First-principles data

crystal; case; theory; remark; result
the reaction (Cp)* → cyclo[CCHCHCHCH]* + H* on Mo(321); -; harmonic transition-state theory on r²SCAN+rVV10//rev-vdW-DF2; the same calculation in rev-vdW-DF2 missed its lab check on barriers; "log10 of the forward rate constant in s⁻¹ (200 °C) 6.6; log10 of the forward rate constant in s⁻¹ (300 °C) 7.7; log10 of the forward rate constant in s⁻¹ (400 °C) 8.4; log10 of the backward rate constant in s⁻¹ (300 °C, per site at unit coverages) 4.0"
methylated amorphous SiO2 (a model of SiOCH), with 2.8 Si-CH3 and 1.4 OH per nm²; reaction O-H* + Si3H8 → O-SiH(SiH3)2* + H2, 1.45 nm² cell; optB88-vdW//r²SCAN+rVV10; "not checked against measurements; one patch of a glass that a learned potential made; the slab may have a lower form"; "reaction energy (from the separated reactants to the adsorbed products) -1.27 eV; reaction energy (from the separated reactants to the separated products) -1.18 eV; desorption energy of the gaseous product 0.09 eV"
polar orthorhombic HfO2 (space group Pca2₁); pinned to the (001) surface mesh of the polar phase at +2% biaxial strain, own lowest-energy film orientation; HSE06 on r²SCAN+rVV10 geometries; not checked against measurements; energy relative to the polar Pca21 film -10.2 meV per formula unit
amorphous multicomponent oxide with In, Ga and Zn cations in a mole ratio of 5:1:6; "O atom (of a hydroxyl; neighbours Zn at 2.02 Å (which has 4 O), In at 2.13 Å (5 O), In at 2.52 Å (6 O); H at 1.014 Å; 1.01 Å from the defect) at interstitial H (charge +1; as a hydroxyl; nearest metals Zn at 2.5 Å, In at 2.5 Å, Ga at 2.6 Å, Zn at 2.7 Å and Zn at 3.0 Å), convolved with a 1 eV broadening function, energies calibrated on the observed peak of ZnO"; LAK with a full core hole on r²SCAN geometries; "not checked against measurements; a learned potential made the glass; includes a lasting rearrangement of the glass"; "peak cross-section of the O K-edge absorption (1st of 2 peaks) 0.57 Mb; peak cross-section of the O K-edge absorption (2nd of 2 peaks) 1.46 Mb"
amorphous Al2O3 film surface with an areal OH density of 7.2/nm²; "reaction O-H* + MoO2Cl2 → O-MoO2Cl* + HCl at a full inhibitor layer of benzotriazole (bound by benzotriazole + OH* → C6H4N3* + H2O; 3.6 per nm²), supercell area 1.11 nm², p_gas = 10 Pa"; transition-state theory on ωB97M-V//r²SCAN+rVV10; "not checked against measurements; one patch of a glass that a learned potential made; the slab has a lower form; with estimated vibrations"; "Arrhenius activation energy of the reaction from the adsorbed state (400 °C) 1.34 eV; log10 of the rate constant of the reaction from the adsorbed state in s⁻¹ (400 °C) 1.3; log10 of the reverse rate constant in s⁻¹ (400 °C) 7.9; Arrhenius activation energy of desorption of the gaseous product (400 °C) 0.57 eV; log10 of the rate constant of desorption of the gaseous product in s⁻¹ (400 °C) 11.8; log10 of the reaction probability per collision (400 °C) -12.2"
MgO (magnesium oxide); P substitutional on Mg (P_Mg), q = +3; r2SCAN; -; "distance from P to O (the 6 nearest O) 1.75 Å; stretching force constant between P and O (the 6 nearest O) 3.0 eV/Å²"
gaseous Mo(C2H4)(CO)4⁺; doublet, cation of: tetracarbonyl(ethylene)molybdenum; ωB97X-D3(BJ); -; zero-point energy 2.369 eV
non-crystalline In-Zn oxide of metal composition In:Zn = 1:1; "O atom (bonded to 2 In and 2 Zn; 3.30 Å from the defect) at an O vacancy holding one H (charge +1; as H on metal; the missing O was bonded to 1 In and 3 Zn; nearest metals Zn at 1.9 Å, Zn at 2.0 Å, Zn at 2.1 Å, Zn at 2.7 Å and In at 3.0 Å)"; r2SCAN; "such values missed their lab check; a learned potential made the glass; includes a lasting rearrangement of the glass"; "quadrupole coupling C_Q of ¹⁷O 2.38 MHz; field-gradient asymmetry η 0.28"
the gas-phase dissociative ionization e⁻ + HfH2F2 → HfHF2⁺ + H + 2 e⁻; -; ωB97M-V//ωB97X-D3(BJ); not checked against measurements; thermochemical threshold energy at 0 K 11.12 eV
loss of one Cl atom from adsorbed Al(CH3)2Cl to the Al/Ni-terminated NiAl(110) surface, leaving Al(CH3)2* and Cl*; -; rev-vdW-DF2; the saddle has no imaginary mode on a rigid slab; "Al-Cl distance in the transition state (breaking bond) 3.52 Å; net Bader charge on the adsorbate in the transition state -0.23 e; zero-point correction to the forward barrier -0.02 eV"
electron-impact ion-pair formation from gas-phase AlCl2(OSiH3) yielding AlCl2⁻ and rearranged SiH3O⁺; -; CCSD(T)//ωB97X-D3(BJ); not checked against measurements; thermochemical threshold energy at 0 K 9.61 eV
oxygen vacancy in amorphous In–Ga–O (In:Ga = 1:1); sample #3, 180 atoms; HISS + transition-state theory with r²SCAN prefactors; "a learned potential made the glass; not checked against measurements; the highest saddle's energy is only estimated; corrected for the glass's own relaxation"; "activation energy of the defect's diffusivity (charge +2, 100 to 400 °C) 1.72 eV; log10 of the diffusivity's Arrhenius prefactor in cm²/s (charge +2, 100 to 400 °C) -1.2"
bare Al(100) slab; recoil ejection of Al from the surface, kick 50° from the outward normal at a random open azimuth to the Al atom, which has 8 Al-Al bonds to the surface and is outermost, 1.27 nm² cell at 0 K; r²SCAN+rVV10 on r²SCAN geometries; the same calculation in r2SCAN missed its lab check on differences between elements' cohesive energies; frozen-atom removal energy (to take neutral Al far away with every atom frozen) 4.36 eV
gas-phase dissociation ZrCl(OMe)2 → Zr(OMe)2 + Cl; -; ωB97M-V//ωB97X-D3(BJ); "not checked against measurements; a ground state's spin is unsure; spin-contaminated"; bond dissociation energy at 0 K 5.44 eV
the gas-phase dissociation SnHCl⁺ (rearranged) → SnCl⁺ + H; -; ωB97M-V//ωB97X-D3(BJ); not checked against measurements; dissociation energy at 0 K 1.18 eV
a-InGaZnO4 (low density, 5.53 g/cc); O atom (neighbours Ga at 1.85 Å (which has 4 O), Zn at 1.89 Å (4 O), In at 2.10 Å (5 O)), quenched sample no. 3, free of defects, convolved with a 1 eV broadening function, energies calibrated on the observed peak of ZnO; LAK with a full core hole on r²SCAN geometries; "not checked against measurements; a learned potential made the glass"; peak cross-section of the O K-edge absorption (the only peak) 1.03 Mb